{"compound": "Mn3Ni", "space_group": "P63/mmc", "method": "DFT-r2SCAN", "d ln μ/d ln V of the magnetic moment μ": 0.65, "bulk modulus [GPa]": 112}
{"compound": "TiMo2Sn", "space_group": "Ama2", "method": "DFT-r2SCAN", "ħω_p [eV]": 2.09, "rms Fermi velocity ⟨v_F²⟩^(1/2) [×10⁵ m/s]": 2.73, "ρ·λ [×10⁻¹⁶ Ω m²]": 33.0, "smallest intraband plasma frequency [eV]": 1.81, "maximum plasma frequency [eV]": 2.47, "product of bulk resistivity and mean free path (ρ0λ) along the optimal axis [×10⁻¹⁶ Ω m²]": 25.3}
{"compound": "ZrMnIn5", "space_group": "P4/mmm", "method": "DFT-r2SCAN", "enthalpy of formation [eV atom⁻¹]": -0.17}
{"compound": "Cd2SbP2I", "space_group": "C2/c", "method": "r2SCAN+rVV10", "volume [A^3/atom]": 27.1}
{"compound": "BaAu2GeSeS3", "space_group": "P1", "method": "r2SCAN+rVV10", "hole mass along an axis tilted 2° from [1−1−1] [m_0]": 0.31, "hole mass along an axis tilted 5° from [01−1] [m_0]": 0.49, "hole eff. mass (7° from a) [m_0]": 1.7}
{"compound": "HfNbNiSi2", "space_group": "C2/m", "method": "DFT-r2SCAN", "remark": "metallic, and in good metals electrons carry most of the heat", "bulk-to-shear modulus ratio": 1.78, "longitudinal sound velocity vL [km/s]": 6.23, "S-wave velocity VS [km/s]": 3.53, "Debye sound velocity vD [km/s]": 3.93, "Debye temp. [K]": 476, "minimum lattice thermal conductivity κ_min [W/mK]": 1.2}
{"compound": "C18H10CrO5", "space_group": "P-1", "method": "DFT-r2SCAN", "band gap Eg neglecting spin-orbit coupling (r2SCAN) [eV]": 2.14}
{"compound": "Mg4IrAg", "space_group": "C2/m", "method": "DFT-r2SCAN", "N(EF) with SOC [per eV per atom]": 0.30}
{"compound": "Cu2MgV2O8", "space_group": "P21/c", "method": "DFT-r2SCAN", "stiffness matrix element C44 [GPa]": 41.5, "stiffness matrix element C55 [GPa]": 43.0, "stiffness matrix element C66 [GPa]": 64.2, "stiffness matrix element C15 [GPa]": -7.0, "stiffness matrix element C25 [GPa]": -5.8, "stiffness matrix element C35 [GPa]": -2.4}
{"compound": "MnIrGe2", "space_group": "C2/m", "method": "DFT-r2SCAN", "electron occupation of the 4p subshell per germanium atom": 2.8, "EF-referenced center of mass of the occupied Ge 4p partial DOS [eV]": -4.01}
{"compound": "Mg3Ag6Ga2", "space_group": "C2/m", "method": "DFT-r2SCAN", "ε2^inter(3 eV)": 7.9, "ε2^inter(5 eV)": 2.7}
{"compound": "Pt7ZnGe2", "space_group": "I4/mmm", "method": "DFT-r2SCAN", "ε2^inter(0.5 eV)": 112, "ε2^inter(0.75 eV)": 56, "ε2^inter(1 eV)": 37, "ε2^inter(1.25 eV)": 57, "ε2^inter(1.5 eV)": 32, "ε2^inter(2 eV)": 25}
{"compound": "TiSnBi", "space_group": "Fddd", "method": "DFT-r2SCAN", "Ti 3d partial density of states at the Fermi level per eV per Ti atom": 0.74, "Sn 5s partial density of states at the Fermi level per eV per Sn atom": 0.014, "Sn 5p partial density of states at the Fermi level per eV per Sn atom": 0.29, "Bi 6s partial density of states at the Fermi level per eV per Bi atom": 0.009, "Bi 6p partial density of states at the Fermi level per eV per Bi atom": 0.29}
{"compound": "Sc3RhInAl2Ge2", "space_group": "Amm2", "method": "DFT-r2SCAN", "stiffness matrix element C11 [GPa]": 192, "stiffness matrix element C12 [GPa]": 69.0, "stiffness matrix element C13 [GPa]": 72.8, "stiffness matrix element C22 [GPa]": 184, "stiffness matrix element C23 [GPa]": 56.7, "stiffness matrix element C33 [GPa]": 199}
{"compound": "CoNi2Ir", "space_group": "Cm", "method": "r2SCAN + spin-orbit coupling", "MCA constant [MJ/m³]": 6.47, "magnetic anisotropy energy (MAE) [meV per magnetic atom]": 0.63, "magnetic anisotropy field HK [T]": 17, "magnetic hardness parameter κ": 2.94, "BH_max limit [kJ/m³]": 187, "spin-only magnetisation [T]": 0.97}
{"compound": "MgV2O2F6", "space_group": "P1", "method": "r2SCAN+U", "m*_DOS (electrons) [m_0]": 7.3, "Nc at room temperature [per cm³]": 5e+20, "gap to the next-higher conduction band in the same spin channel [eV]": 0.63, "separation between the spin-up and spin-down conduction band minima [eV]": 0.83, "density-of-states mass md* for holes [m_0]": 19, "effective density of states in the valence band at room temperature [per cm³]": 2.1e+21}